First-principles data

| Compound | Space group | Functional | Calculated energy gap [eV] |
|---|---|---|---|
| ZrSe | Cmcm | r²SCAN+D3(BJ)-ATM+SOC | 0.00 |